Simulation summary

crystalline Hf3VC4 on amorphous HfO2 with 7 O/nm² between them / r2SCAN (remark: a learned potential made the glass; this method failed its lab check) / effective workfunction Φ_eff: 3.722 eV
Ta₃Mo on amorphous HfO₂ / r2SCAN (remark: a learned potential made the glass; this method failed a lab check: effective work function on HfO₂) / effective workfunction Φ_eff: 3.754 eV